DFT results

GaAs (gallium arsenide) (P6_3/mmc, hexagonal)
functional: GFN1-xTB (tight binding)
remark: doubtful: it relaxed to a cell whose proportions differ from the given one's by over 8%
lowest zone-centre optic mode frequency (negative when imaginary): -82.10 cm⁻¹

Sn2AlTaO6 (P4/mmm)
functional: MACE-MPA-0 (machine-learned potential)
lowest zone-centre optic mode frequency (negative when imaginary): -147.5 cm⁻¹

Cs4Au6S5 (P31m), +0.5% uniaxial strain along [0001]
functional: DFT (r2SCAN)
lowest zone-centre optic mode frequency (negative when imaginary): 24.21 cm⁻¹
one-third of the trace of the high-frequency dielectric tensor: 4.128
long-wavelength index of refraction (isotropic average): 2.032
n_e − n_o: -0.251

Li6CTe (P-6m2)
functional: DFT (PBE)
lowest zone-centre optic mode frequency (negative when imaginary): -149.7 cm⁻¹

Ge3Si (P3m1, trigonal), [1-100], [0001] shear strain component = +1.8%
functional: DFT (PBEsol)
lowest zone-centre optic mode frequency (negative when imaginary): 56.75 cm⁻¹

LuTaS4 (P-4m2)
functional: DFT (PBE)
lowest zone-centre optic mode frequency (negative when imaginary): -121.1 cm⁻¹

cubic LaAlO3 (Pm-3m), +2.25% biaxial strain in the (001) plane
functional: BLYP+D4
lowest zone-centre optic mode frequency (negative when imaginary): 115.6 cm⁻¹

ReO3-type tungsten trioxide
functional: MACE-MPA-0 (machine-learned potential)
lowest zone-centre optic mode frequency (negative when imaginary): -100.2 cm⁻¹

Cr3Fe3Ir2 (P-6m2, hexagonal)
functional: SevenNet-l3i5 (machine-learned potential)
lowest zone-centre optic mode frequency (negative when imaginary): 44.44 cm⁻¹

Al3PAs2 (I-4m2, tetragonal)
functional: GFN1-xTB (tight binding)
lowest zone-centre optic mode frequency (negative when imaginary): 62.64 cm⁻¹

Zr2SnTiO8 (I-42m)
functional: DFT (PBE)
lowest zone-centre optic mode frequency (negative when imaginary): 82.53 cm⁻¹

hexagonal rhenium diboride (P6_3/mmc, hexagonal), +2% [1-100] uniaxial strain
functional: DFT (PBEsol)
lowest zone-centre optic mode frequency (negative when imaginary): 149.2 cm⁻¹